DFT results

Compound & Space group & Method & Lowest optical phonon at the zone centre (negative if imaginary) [cm⁻¹] \\
\hline
TaVCSi & No. 160 & PBE & 137.4 \\